Calculated properties

MgPtO₃ in R3c was studied in r2SCAN, where its E_f equals -1.57 eV per atom.
Ni₉In₇Ga₂ in P6/mmm was studied in PBEsol, where its room-temperature resistivity equals 7.8 μΩ·cm.
The (011) surface of Rb2SnCl2F2 in Pnma was studied in r2SCAN+rVV10, where its E_surf equals 0.31 J m⁻².
Within r2SCAN, the (001) surface of Sc2Ga2Hf5O16 in C2/m is found to have an E_surf of 0.93 J m⁻².
MgNiPt2O6 in R3 (temperature: 300) was studied in Boltzmann equation in r2SCAN+U, where its average phonon linewidth-to-frequency ratio at 300 K from the Boltzmann transport equation with r2SCAN+U equals 0.60 % and its wave-like tunneling fraction of the lattice thermal conductivity at 300 K from the Boltzmann transport equation with r2SCAN+U equals 0.39 %.
Within r2SCAN, NaInPb₂ (100) in P4/mmm is found to have an E_surf of 0.37 J m⁻².
Experiment gives BeSiN2 (wurtzite, P63mc) a density of 3.12 g/cm³ (pycnometric). Within r2SCAN, BeSiN₂ in R3m is found to have a density of 3.22 g/cm3, a decomposition energy ΔE_d (compound minus competing phases) of 166 meV atom⁻¹ and an E_coh per atom of 5.74 eV per atom.
KNbO₂ in R3m (temperature: 300) was studied in Boltzmann equation in PET-MAD, on a structure that the potential relaxed and DFT didn't, where its proportion of lattice thermal conductivity due to interband phonon tunnelling at 300 K (Boltzmann transport, machine-learned interatomic potential) equals 0.00 %, its four-phonon scattering rate normalized to the total rate for heat-carrying phonons at 300 K (BTE with MLP force constants) equals 14.0 %, its phonon MFP at 50% of cumulative κ_L at 300 K from the Boltzmann transport equation with an MLIP equals 35.3 nm, its lattice thermal conductivity along the a axis at 300 K from the Boltzmann transport equation with a machine learning interatomic potential equals 36.91 W/mK, its b-axis lattice thermal conductivity at 300 K (machine-learned interatomic potential, phonon BTE) equals 36.91 W/mK and its phonon thermal conductivity along the c axis at 300 K from the BTE with an ML potential equals 9.40 W/mK.